Calculated properties

gas-phase dissociative ionization e⁻ + MoCl3(OtBu) → MoCl3 + OtBu⁺ (rearranged) + 2 e⁻ / PBE0-D3(BJ)//ωB97X-D3(BJ) (remark: not checked against measurements) / thermochemical threshold energy at 0 K 9.31 eV
gas-phase dissociative ionization e⁻ + SeCl(OiPr) → SeCl⁺ + OiPr + 2 e⁻ / CCSD(T)//ωB97X-D3(BJ) (remark: not checked against measurements) / thermochemical threshold energy at 0 K 11.83 eV
the gas-phase dissociative ionization e⁻ + PbO → Pb⁺ + O + 2 e⁻ / B2GP-PLYP-D3(BJ)//ωB97X-D3(BJ) (remark: not checked against measurements) / thermochemical threshold energy at 0 K 11.19 eV
dissociation of an isolated InFI2 molecule into InFI and I⁻ upon capture of a free electron / PBE0-D3(BJ)//ωB97X-D3(BJ) (remark: not checked against measurements) / thermochemical threshold energy at 0 K -0.43 eV